Computed values

[vdW-DF-cx] O2Sr (space group #15), +1.5% shear deformation between [010] and [001] (remark: doubtful: the differences between the cells may be largely numerical noise or rounding): directional harmonic mean hole mass ⟨1/m_h*⟩⁻¹ = 1.742 m0
[r2SCAN] HgMg5S4Se2 (space group #156), under biaxial strain of -4.5% in the (11-20) plane: directional harmonic mean hole mass ⟨1/m_h*⟩⁻¹ = 0.581 m0, median optical transition energy E_med = 6.845 eV, E_strain = 20.63 meV/atom, mean in-plane stress σ_∥ (positive = tensile) = -2.646 GPa
[r2SCAN] O2Sc2Se (space group #71): directional harmonic mean hole mass ⟨1/m_h*⟩⁻¹ = 1.142 m0
[PBEsol] β-NaFeO2-type MgN2Si, +0.8% [001] uniaxial strain: directional harmonic mean hole mass ⟨1/m_h*⟩⁻¹ = 1.423 m0, E_strain = 0.557 meV/atom, uniaxial tensile stress (negative in compression) = 2.218 GPa
[r2SCAN] CaMgSi2P4 (space group I-4): directional harmonic mean hole mass ⟨1/m_h*⟩⁻¹ = 0.517 m0
[r²SCAN+D3(BJ)] C4H8N12S6 (space group #14) (remark: doubtful): directional harmonic mean hole mass ⟨1/m_h*⟩⁻¹ = 1.804 m0
[N12] InN2Sc (space group #156) (remark: doubtful): directional harmonic mean hole mass ⟨1/m_h*⟩⁻¹ = 0.273 m0
[HSE06] CdCoSe2 (space group #115) (remark: not the ground state): directional harmonic mean hole mass ⟨1/m_h*⟩⁻¹ = 0.358 m0, largest local magnetic moment (spin contribution) = 2.671 Bohr magnetons
[PBEsol] IrAuS4 (space group P2/m), +1.5% biaxial strain in the (001) plane: directional harmonic mean hole mass ⟨1/m_h*⟩⁻¹ = 0.575 m0, E_strain = 5.056 meV/atom, mean in-plane stress σ_∥ (positive = tensile) = 2.890 GPa
[PBEsol] C4H10 (space group P21/c), at 3 GPa (remark: doubtful): directional harmonic mean hole mass ⟨1/m_h*⟩⁻¹ = 5.188 m0
[revTPSS] Y2CdS4 (space group Fd-3m), on the lattice of Sc2CdS4: directional harmonic mean hole mass ⟨1/m_h*⟩⁻¹ = 0.480 m0
[HISS+SOC] C4H20B4Cl2N2O6 (space group #2), under 3 GPa pressure (remark: doubtful): directional harmonic mean hole mass ⟨1/m_h*⟩⁻¹ = 4.281 m0
[PBEsol] CaSe3Sr2 (space group #63), +1.12% shear deformation between [001] and [010]: directional harmonic mean hole mass ⟨1/m_h*⟩⁻¹ = 0.334 m0, E_strain = 0.271 meV/atom, shear stress τ = 0.273 GPa
[LDA] BaLiS3Y (space group #11): directional harmonic mean hole mass ⟨1/m_h*⟩⁻¹ = 0.976 m0
[PBEsol] Ba4O10Ti3 (space group #139): directional harmonic mean hole mass ⟨1/m_h*⟩⁻¹ = 1.619 m0
[SCAN+rVV10] AsBa2Cs2Sb (space group #99) (remark: doubtful): directional harmonic mean hole mass ⟨1/m_h*⟩⁻¹ = 0.927 m0